{"formula": "reaction Ru(dmpd)2* + H* → Ru(dmpd)* + Hdmpd* on Ru(0001)", "case": "Hdmpd: 2,4-dimethyl-1,3-pentadiene, dmpd: 2,4-dimethylpentadienyl", "xc": "optB88-vdW//rev-vdW-DF2", "remark": "the same calculation in rev-vdW-DF2 missed its lab check; the saddle is only one stage's, and another may be higher; DFT didn't follow the whole path", "transition-state energy relative to the separately adsorbed reactants [eV]": 0.99}
{"formula": "reaction Mo((CH3)3CN)2(N(CH3)2)2* + O* → Mo((CH3)3CN)2(CH3NCH2)(N(CH3)2)* + OH* on Mo(111)", "xc": "RPBE//rev-vdW-DF2", "transition-state energy relative to the separately adsorbed reactants [eV]": 0.48}